Simulation summary

DFT-HSE06 run on ZrTi2N (C2/m) finished: computed band gap Eg = 0.00 eV
optB86b-vdW run on Ag2HgGeS4 (I-42m), -3% biaxial strain in the (001) plane, other dimensions held finished: computed band gap Eg = 0.35 eV
DFT-HSE06 run on CaVMnP2 (I-4m2, No. 119) (remark: doubtful) finished: computed band gap Eg = 0.00 eV
DFT-PBEsol run on TiSiTa2C4 (P2/m, No. 10), on the lattice of TiAlTa2C4 finished: computed band gap Eg = 0.00 eV